Relaxed structures from a DFT study of interstitial Li at the P core of the perfect 60° dislocation in GaP (F-43m)

They can include metastable forms and reference structures, such as a clean host or a free molecule. Learned potentials proposed many of the starting structures, and made any amorphous part.

The defect in the dipole's cell (Ga288LiP288, charge +1), relaxed in r2SCAN:
577
Lattice="18.2202 -18.9769 -0.8794 21.7806 18.9769 0.4988 0 0 15.4207" pbc="T T T"
P 23.851 -0.413 -0.226
P 22.122 -3.564 0.001
Ga 17.625 -2.768 -0.014
Ga 24.338 -2.756 0.005
P 20.068 -6.721 0.145
Ga 22.285 -5.933 0.125
P 15.474 -3.606 0.069
P 19.851 -16.208 0.193
Ga 15.504 -15.415 0.246
Ga 22.136 -15.407 0.195
P 22.297 -13.037 0.219
Ga 24.568 -12.277 0.237
Ga 17.865 -12.248 0.246
P 17.906 -9.886 0.246
P 24.621 -9.88 0.213
Ga 20.121 -9.087 0.204
P 26.879 -6.647 0.19
Ga 15.638 -5.957 0.203
P 29.166 -3.293 0.175
P 15.651 -13.056 0.303
Ga 26.873 -9.069 0.255
Ga 29.132 -5.756 0.254
P 10.653 -0.667 0.294
Ga 13.526 -9.121 0.36
P 13.471 -6.791 0.362
Ga 11.188 -2.951 0.382
P 11.33 -9.895 0.481
Ga 31.622 -2.632 0.469
Ga 9.106 -6.141 0.589
P 38.888 -0.418 0.637
P 6.883 -6.785 0.693
P 9.095 -3.848 0.709
P 32.247 -0.311 0.705
Ga 34.56 0.427 0.666
Ga 4.975 -2.753 0.848
P 35.063 2.76 0.804
Ga 33.121 6.769 0.923
P 5.506 -0.429 1.045
Ga 1.165 0.425 1.014
Ga 30.907 3.813 0.964
P 30.896 6.108 1.021
Ga 7.837 0.311 1.081
P 8.482 2.633 1.112
P 28.749 3.007 1.116
Ga 28.668 9.877 1.123
Ga 10.906 3.329 1.24
P 10.88 5.779 1.214
Ga 26.499 6.807 1.196
P 13.133 9.086 1.233
P 26.462 9.131 1.215
P 24.338 5.95 1.306
Ga 13.128 6.663 1.284
P 19.874 9.08 1.33
Ga 15.39 9.878 1.304
Ga 22.091 9.885 1.306
P 22.144 12.247 1.336
P 15.45 12.27 1.309
Ga 24.36 13.064 1.297
P 15.625 2.73 1.411
Ga 17.844 3.548 1.437
Ga 24.465 3.601 1.364
P 17.696 5.917 1.359
Ga 19.915 6.714 1.355
Ga 17.722 13.036 1.352
P 17.916 15.405 1.412
P 24.529 15.422 1.377
Ga 20.201 16.215 1.421
P 13.88 -0.512 1.543
P 22.316 2.753 1.451
Ga 16.035 0.377 1.596
P 20.528 -0.421 1.677
P 27.162 -0.338 1.701
Ga 22.697 0.406 1.661
P 18.761 -3.572 1.935
Ga 20.948 -2.769 1.9
P 25.574 -3.511 1.976
Ga 14.353 -2.83 1.982
Ga 27.828 -2.654 2.03
Ga 29.072 0.872 1.961
Ga 18.785 -15.403 2.128
Ga 21.191 -12.243 2.148
P 21.242 -9.872 2.134
Ga 23.482 -9.088 2.131
P 16.747 -6.74 2.132
P 23.448 -6.707 2.068
Ga 18.937 -5.933 2.065
Ga 25.684 -5.894 2.094
P 16.54 -16.229 2.161
P 18.952 -13.04 2.166
Ga 14.599 -12.239 2.245
P 27.997 -9.914 2.198
Ga 16.81 -9.094 2.179
P 30.266 -6.615 2.211
P 14.614 -9.899 2.273
Ga 12.372 -6.036 2.306
P 12.256 -3.712 2.294
Ga 10.228 -9.162 2.431
Ga 32.556 -5.884 2.352
P 32.713 -3.496 2.403
P 10.202 -6.856 2.49
Ga 35.061 -2.751 2.465
Ga 5.841 -5.972 2.645
P 35.571 -0.415 2.582
Ga 37.857 0.405 2.573
P 5.928 -3.633 2.747
Ga 8.137 -2.974 2.678
Ga 31.362 0.694 2.675
Ga 34.102 3.645 2.751
P 34.176 5.973 2.83
P 2.199 -0.397 2.935
P 31.9 2.965 2.861
P 8.752 -0.707 3.011
Ga 4.486 0.415 2.971
P 5.006 2.752 2.998
Ga 7.353 3.48 3.039
Ga 29.805 6.836 2.972
P 29.774 9.144 3.029
Ga 27.651 3.763 3.065
P 7.463 5.875 3.051
P 27.609 6.073 3.107
Ga 9.746 6.631 3.123
Ga 12.008 9.927 3.141
P 12.171 2.618 3.198
P 14.304 5.89 3.232
Ga 23.231 6.739 3.238
P 16.52 9.081 3.239
P 23.185 9.092 3.226
Ga 25.378 9.91 3.159
P 25.411 12.252 3.208
Ga 12.613 0.252 3.345
P 25.573 2.805 3.297
Ga 14.411 3.502 3.3
P 21.039 5.923 3.287
Ga 16.545 6.7 3.274
Ga 18.76 9.87 3.258
P 18.823 12.24 3.276
Ga 21.064 13.043 3.273
P 21.258 15.407 3.338
Ga 23.503 16.239 3.32
P 19.003 2.75 3.389
Ga 21.191 3.563 3.364
P 17.197 -0.425 3.57
P 23.851 -0.413 3.628
Ga 19.373 0.397 3.567
Ga 25.983 0.481 3.583
Ga 17.623 -2.767 3.841
P 15.473 -3.607 3.929
P 22.122 -3.564 3.856
Ga 24.337 -2.756 3.86
P 19.851 -16.208 4.048
Ga 22.137 -15.409 4.049
P 20.067 -6.721 4.001
P 26.879 -6.648 4.045
Ga 22.285 -5.933 3.981
P 29.166 -3.293 4.03
Ga 15.504 -15.415 4.102
P 22.297 -13.037 4.074
Ga 24.568 -12.275 4.092
Ga 17.865 -12.247 4.101
P 17.906 -9.886 4.102
P 24.621 -9.879 4.069
Ga 20.121 -9.087 4.06
Ga 26.875 -9.071 4.107
Ga 15.637 -5.956 4.06
Ga 29.132 -5.756 4.108
P 10.654 -0.659 4.128
P 15.651 -13.056 4.159
Ga 13.526 -9.12 4.215
P 13.47 -6.791 4.217
Ga 11.182 -2.928 4.244
P 11.33 -9.896 4.337
Ga 31.621 -2.632 4.324
Ga 9.105 -6.136 4.444
P 6.883 -6.786 4.548
P 38.889 -0.418 4.491
Ga 34.559 0.427 4.521
P 9.095 -3.847 4.561
P 32.247 -0.311 4.56
Ga 4.976 -2.751 4.699
P 35.063 2.76 4.66
Ga 30.907 3.813 4.819
Ga 33.121 6.768 4.778
P 5.513 -0.43 4.895
Ga 7.855 0.302 4.908
Ga 1.167 0.424 4.868
P 30.896 6.108 4.876
P 8.486 2.631 4.964
P 28.749 3.006 4.972
Ga 28.667 9.877 4.978
Ga 10.905 3.327 5.087
P 10.88 5.779 5.067
Ga 13.126 6.664 5.137
Ga 26.499 6.807 5.051
P 13.133 9.087 5.087
P 26.462 9.131 5.07
Ga 24.465 3.601 5.219
P 17.696 5.917 5.214
P 24.338 5.95 5.161
Ga 19.915 6.715 5.21
P 19.875 9.081 5.185
Ga 15.389 9.879 5.158
Ga 22.091 9.886 5.161
P 22.145 12.247 5.191
P 15.451 12.271 5.164
Ga 17.722 13.037 5.207
Ga 24.36 13.065 5.152
P 24.53 15.422 5.231
P 15.624 2.732 5.263
P 22.316 2.753 5.306
Ga 17.841 3.547 5.293
P 17.916 15.405 5.267
Ga 20.201 16.215 5.275
P 13.864 -0.507 5.361
Ga 16.015 0.375 5.449
P 20.529 -0.421 5.532
Ga 22.698 0.407 5.516
P 27.162 -0.338 5.556
P 18.759 -3.571 5.79
P 25.574 -3.511 5.831
Ga 14.347 -2.81 5.835
Ga 20.947 -2.769 5.755
Ga 29.072 0.872 5.818
P 23.448 -6.708 5.924
Ga 18.937 -5.932 5.92
Ga 25.684 -5.895 5.948
Ga 27.828 -2.654 5.885
P 16.541 -16.23 6.017
Ga 18.786 -15.403 5.983
P 18.952 -13.04 6.022
Ga 21.191 -12.243 6.002
P 21.242 -9.873 5.989
Ga 16.809 -9.093 6.034
Ga 23.482 -9.09 5.987
P 16.746 -6.74 5.988
Ga 14.598 -12.238 6.1
P 14.614 -9.898 6.129
P 27.997 -9.913 6.053
P 30.266 -6.613 6.066
P 12.257 -3.711 6.146
Ga 12.371 -6.032 6.161
Ga 32.556 -5.883 6.206
Ga 10.228 -9.161 6.286
P 10.202 -6.855 6.343
P 32.713 -3.496 6.258
Ga 35.061 -2.75 6.32
P 35.571 -0.415 6.437
Ga 37.858 0.405 6.427
Ga 5.841 -5.971 6.499
Ga 8.139 -2.974 6.527
Ga 31.362 0.694 6.53
P 5.929 -3.632 6.6
Ga 34.102 3.645 6.606
P 31.9 2.965 6.716
P 34.176 5.973 6.685
P 2.2 -0.398 6.789
Ga 4.488 0.414 6.817
Ga 29.804 6.836 6.827
P 8.759 -0.706 6.853
P 5.007 2.751 6.852
Ga 7.356 3.48 6.882
Ga 27.651 3.763 6.92
P 7.464 5.875 6.905
P 29.774 9.144 6.883
P 12.173 2.616 7.047
P 27.609 6.073 6.962
Ga 9.747 6.633 6.971
Ga 12.008 9.929 6.994
Ga 25.378 9.911 7.013
P 14.305 5.891 7.085
P 21.04 5.924 7.142
Ga 16.545 6.701 7.128
Ga 23.231 6.739 7.093
P 16.52 9.082 7.094
P 23.185 9.093 7.081
Ga 18.761 9.87 7.113
P 18.824 12.241 7.131
P 25.412 12.252 7.063
Ga 21.064 13.043 7.128
Ga 12.613 0.247 7.174
P 19.005 2.751 7.242
P 25.573 2.805 7.152
Ga 14.411 3.502 7.15
Ga 21.192 3.563 7.219
P 21.258 15.407 7.193
Ga 23.504 16.239 7.173
P 17.198 -0.424 7.419
Ga 19.373 0.397 7.42
Ga 25.982 0.481 7.438
P 23.852 -0.413 7.484
P 22.122 -3.564 7.711
Ga 17.621 -2.766 7.696
Ga 24.338 -2.756 7.715
Ga 22.285 -5.932 7.836
P 15.47 -3.603 7.78
P 19.853 -16.208 7.903
Ga 22.139 -15.409 7.901
P 22.297 -13.038 7.93
Ga 24.569 -12.279 7.946
P 24.622 -9.882 7.925
Ga 20.121 -9.087 7.914
P 20.068 -6.721 7.855
P 26.879 -6.646 7.899
Ga 15.636 -5.952 7.914
P 29.166 -3.293 7.885
Ga 15.504 -15.415 7.957
P 15.651 -13.056 8.014
Ga 17.865 -12.247 7.956
P 17.906 -9.886 7.957
Ga 26.873 -9.068 7.959
Ga 29.132 -5.755 7.963
P 10.655 -0.657 7.98
Ga 13.526 -9.118 8.07
P 13.47 -6.789 8.072
Ga 11.184 -2.926 8.092
P 11.33 -9.896 8.191
Ga 31.622 -2.632 8.179
Ga 9.105 -6.138 8.296
P 38.889 -0.418 8.346
P 6.883 -6.786 8.402
P 9.098 -3.848 8.41
P 32.247 -0.311 8.415
Ga 34.56 0.427 8.376
Ga 4.974 -2.753 8.55
P 35.062 2.76 8.515
Ga 33.121 6.769 8.633
P 5.511 -0.431 8.746
Ga 7.85 0.303 8.741
Ga 1.166 0.424 8.72
Ga 30.907 3.813 8.674
P 30.896 6.108 8.731
P 8.489 2.629 8.811
P 28.749 3.006 8.827
Ga 28.667 9.877 8.832
Ga 10.907 3.33 8.927
P 10.881 5.781 8.918
Ga 26.499 6.807 8.906
P 13.134 9.089 8.942
P 26.461 9.131 8.925
P 24.338 5.95 9.016
Ga 13.129 6.667 8.989
P 19.875 9.081 9.04
Ga 15.391 9.88 9.013
Ga 22.091 9.886 9.016
P 22.145 12.247 9.045
P 15.451 12.272 9.019
Ga 24.36 13.064 9.006
P 15.63 2.731 9.113
Ga 17.846 3.548 9.146
Ga 24.465 3.601 9.074
P 17.698 5.918 9.068
Ga 19.916 6.715 9.065
Ga 17.723 13.037 9.061
P 17.916 15.406 9.122
P 24.529 15.421 9.085
Ga 20.201 16.215 9.13
P 13.874 -0.507 9.203
P 22.316 2.753 9.161
Ga 16.025 0.375 9.3
P 20.529 -0.421 9.387
P 27.162 -0.338 9.411
Ga 22.698 0.407 9.371
P 18.761 -3.572 9.643
Ga 20.948 -2.769 9.609
P 25.574 -3.511 9.686
Ga 14.351 -2.809 9.69
Ga 27.828 -2.654 9.741
Ga 29.072 0.872 9.671
Ga 18.785 -15.403 9.838
P 21.242 -9.872 9.844
Ga 23.482 -9.089 9.841
P 16.746 -6.74 9.841
P 23.448 -6.707 9.779
Ga 18.937 -5.932 9.775
Ga 25.684 -5.895 9.804
P 16.54 -16.23 9.871
P 18.952 -13.04 9.877
Ga 21.191 -12.243 9.857
P 27.995 -9.907 9.906
Ga 16.809 -9.093 9.889
P 30.266 -6.613 9.921
Ga 14.598 -12.239 9.955
P 14.614 -9.899 9.983
Ga 12.372 -6.031 10.016
P 12.257 -3.708 10
Ga 10.228 -9.161 10.141
Ga 32.556 -5.882 10.062
P 32.713 -3.495 10.114
P 10.203 -6.855 10.197
Ga 35.061 -2.75 10.176
P 35.572 -0.415 10.293
Ga 37.858 0.405 10.283
Ga 5.841 -5.974 10.352
Ga 8.139 -2.985 10.371
Ga 31.362 0.694 10.385
P 5.927 -3.633 10.452
Ga 34.101 3.645 10.462
P 34.176 5.973 10.54
P 2.197 -0.398 10.643
P 31.899 2.965 10.571
P 8.735 -0.707 10.699
Ga 4.481 0.417 10.661
P 5.009 2.751 10.709
Ga 7.361 3.467 10.726
Ga 29.805 6.836 10.682
P 29.774 9.145 10.738
Ga 27.651 3.763 10.775
P 7.465 5.866 10.764
P 27.609 6.073 10.817
Ga 9.74 6.644 10.811
Ga 12.009 9.931 10.848
P 12.185 2.632 10.895
P 14.31 5.895 10.938
Ga 23.231 6.739 10.948
P 16.521 9.084 10.949
P 23.185 9.093 10.936
Ga 25.378 9.91 10.869
P 25.411 12.251 10.918
Ga 12.649 0.263 11.015
P 25.573 2.805 11.007
Ga 14.43 3.509 11
P 21.04 5.923 10.997
Ga 16.551 6.703 10.982
Ga 18.762 9.871 10.968
P 18.824 12.241 10.986
Ga 21.064 13.043 10.982
P 21.257 15.407 11.048
Ga 23.502 16.238 11.027
P 19.005 2.75 11.098
Ga 21.193 3.563 11.074
P 17.198 -0.427 11.274
P 23.852 -0.413 11.339
Ga 19.374 0.396 11.276
Ga 25.983 0.481 11.293
Ga 17.625 -2.768 11.549
P 15.475 -3.607 11.632
P 22.122 -3.564 11.566
Ga 24.338 -2.756 11.57
P 20.068 -6.721 11.711
Ga 22.285 -5.932 11.691
P 29.166 -3.293 11.74
P 10.673 -0.675 11.747
P 19.852 -16.208 11.758
Ga 15.504 -15.415 11.812
Ga 22.137 -15.408 11.757
P 22.297 -13.037 11.784
Ga 24.568 -12.276 11.801
Ga 17.865 -12.247 11.811
P 17.906 -9.886 11.812
P 24.621 -9.881 11.779
Ga 20.121 -9.087 11.769
Ga 26.873 -9.07 11.818
P 26.879 -6.648 11.755
Ga 15.638 -5.956 11.769
Ga 29.132 -5.756 11.819
P 15.651 -13.056 11.869
Ga 13.526 -9.12 11.925
P 13.471 -6.79 11.926
P 11.33 -9.895 12.047
Ga 11.188 -2.95 11.955
Ga 31.622 -2.632 12.035
Ga 9.106 -6.143 12.151
P 38.89 -0.418 12.202
Ga 34.56 0.427 12.231
P 6.882 -6.785 12.257
P 9.094 -3.849 12.262
P 32.247 -0.311 12.27
Ga 4.97 -2.767 12.405
P 35.063 2.76 12.37
Ga 30.907 3.813 12.529
Ga 33.121 6.769 12.488
P 5.474 -0.435 12.607
Ga 7.781 0.259 12.593
Ga 1.167 0.425 12.577
P 30.896 6.108 12.586
P 8.491 2.614 12.679
P 28.749 3.006 12.682
Ga 28.668 9.876 12.688
Ga 10.965 3.444 12.761
P 10.883 5.835 12.776
Ga 13.149 6.68 12.846
Ga 26.499 6.807 12.761
P 13.137 9.096 12.798
P 26.461 9.131 12.781
Ga 24.465 3.601 12.929
P 17.697 5.916 12.924
P 24.338 5.95 12.872
Ga 19.916 6.714 12.921
P 19.874 9.08 12.895
Ga 15.395 9.884 12.869
Ga 22.09 9.885 12.871
P 22.143 12.246 12.901
P 15.452 12.274 12.875
Ga 17.724 13.038 12.917
Ga 24.358 13.061 12.862
P 24.524 15.419 12.941
P 15.631 2.726 12.967
P 22.316 2.753 13.016
Ga 17.848 3.547 13.002
P 17.917 15.406 12.978
Ga 20.202 16.216 12.986
P 13.867 -0.511 13.069
P 20.529 -0.421 13.242
Ga 16.025 0.369 13.155
Ga 22.698 0.406 13.227
P 27.162 -0.338 13.266
P 18.76 -3.572 13.5
P 25.574 -3.511 13.541
Ga 14.359 -2.817 13.541
Ga 20.948 -2.769 13.465
Ga 29.072 0.872 13.528
P 23.448 -6.707 13.634
Ga 18.938 -5.932 13.63
Ga 27.828 -2.654 13.596
Li 10.381 0.869 13.636
P 16.54 -16.23 13.727
Ga 18.785 -15.403 13.693
P 18.952 -13.04 13.732
Ga 21.191 -12.243 13.712
P 21.242 -9.872 13.699
Ga 16.81 -9.094 13.744
Ga 23.482 -9.089 13.697
P 16.747 -6.741 13.697
Ga 25.684 -5.895 13.659
Ga 14.598 -12.239 13.81
P 14.614 -9.899 13.838
P 27.996 -9.909 13.766
P 30.266 -6.613 13.777
Ga 12.373 -6.039 13.87
Ga 32.556 -5.883 13.918
P 12.265 -3.713 13.857
Ga 10.228 -9.161 13.996
P 32.713 -3.495 13.969
Ga 35.061 -2.75 14.031
P 10.202 -6.854 14.054
P 35.571 -0.415 14.148
Ga 37.858 0.406 14.138
Ga 5.839 -5.978 14.21
Ga 8.134 -3.017 14.232
Ga 31.362 0.694 14.24
P 5.919 -3.637 14.312
Ga 34.102 3.645 14.317
P 31.9 2.965 14.426
P 34.176 5.973 14.395
P 2.196 -0.397 14.501
Ga 4.479 0.421 14.544
Ga 29.805 6.836 14.537
P 8.711 -0.735 14.604
P 5.005 2.754 14.563
Ga 7.354 3.475 14.601
Ga 27.651 3.763 14.631
P 7.463 5.871 14.615
P 29.774 9.145 14.594
P 27.609 6.074 14.672
Ga 9.739 6.641 14.701
Ga 12.009 9.93 14.708
Ga 25.378 9.909 14.724
P 12.168 2.607 14.761
P 14.303 5.884 14.798
Ga 16.547 6.697 14.839
Ga 23.231 6.738 14.803
P 16.519 9.079 14.805
P 23.184 9.092 14.792
Ga 18.76 9.868 14.824
P 18.823 12.239 14.842
P 25.409 12.25 14.774
Ga 21.063 13.042 14.839
P 25.573 2.805 14.863
Ga 14.434 3.495 14.856
Ga 21.192 3.562 14.93
P 21.039 5.923 14.853
P 21.257 15.406 14.903
Ga 23.503 16.238 14.886
Ga 12.706 0.198 14.958
P 19.004 2.75 14.954
P 17.196 -0.427 15.131
Ga 19.373 0.396 15.131
Ga 25.982 0.481 15.148
